First-principles data

RPBE run on Ag diffusion along the Σ11 (113)[1-10] symmetric tilt grain boundary in fcc Ir (remark: the same calculation in r2SCAN missed its lab check) finished: energy of the segregated solute minus that at its most stable site in bulk Ir = -0.43 eV
RPBE run on N diffusion along the coincidence interface of Ir(111) with N-terminated wurtzite AlN(000-1), matched at 4:3 surface cells, rotated by 30°, AlN strained by 1% and 1% (remark: the same calculation in r2SCAN missed its lab check; an idealized interface) finished: energy of the segregated solute minus that at its most stable site in bulk Ir = -1.62 eV